DFT results

| crystal | functional | remark | result |
|---|---|---|---|
| zinc diffusing through bulk molybdenum | PBEsol | the same calculation in r2SCAN missed its lab check | energy of the substitutional Zn above the most stable state of Zn there 0.00 eV; energy of the pair of substitutional Zn and a vacancy on Mo sites above the most stable state of Zn there 2.82 eV |
| boundary diffusion of Zn along the Σ5 (001) TGB in face-centered cubic Cu | RPBE | the same calculation in r2SCAN missed its lab check | energy of the substitutional Zn above the most stable state of Zn there 0.00 eV; energy of the pair of substitutional Zn and a vacancy on Cu sites above the most stable state of Zn there 0.45 eV; energy of the Zn interstitial or interstitialcy above the most stable state of Zn there 0.56 eV |